Computed values

According to PBEsol, SrPbTeO₆ (space group P312, No. 149) (under +3% shear between [0001] and [11-20]) (remark: without LO-TO splitting) has a highest phonon wavenumber at q = 0 (without LO–TO splitting) of 652 cm-1. At the PET-MAD-S 1.6 (machine-learned potential) level, Mg₃ZnO₄ (space group P-6m2, No. 187) (pressurized to 3 GPa) shows an atomic volume of 10.8 Å³ per atom. According to PET-OMAD-S (machine-learned potential), W₆PtAg (space group Pm-3, No. 200) (remark: without LO-TO splitting) has a highest phonon wavenumber at q = 0 (without LO–TO splitting) of 225 cm-1. At the MACE-MPA-0 (machine-learned potential) level, YTiNO₂ (space group I2₁2₁2₁, No. 24) (remark: without LO-TO splitting) shows a highest phonon wavenumber at q = 0 (without LO–TO splitting) of 803 cm-1. At the HSE06 level, Hf2ZrZn3Al6 (space group C2/m) shows an atomic volume of 16.7 Å³ per atom. At the LDA level, PbCd₅Te₂S₄ (space group P1, No. 1) shows a hole effective mass (harmonic mean over directions) of 0.799 mₑ. According to PET-OMat-S (machine-learned potential), Sr2AgSb (space group R-3m) has a ΔE_f of -0.71 eV atom⁻¹. According to r²SCAN, PdNi2Ga (space group P4/mmm) has a ΔE_f of -0.30 eV atom⁻¹. At the AM05 level, MoPtNi2 (space group I-4m2) shows a density of states within about 0.2 eV of the Fermi energy of 0.780 states/eV per atom and an average Fermi velocity of 3.019 10⁵ m/s. According to r²SCAN, RbCsI2S6 (space group Pm) has an atomic volume of 33.3 Å³ per atom. According to r²SCAN, NdOs2Al2B (space group P4/mmm) has a ΔE_f of -0.56 eV atom⁻¹. At the PBEsol level, ScZnIn2 (space group P4/mmm) shows an incompressibility of 76 GPa.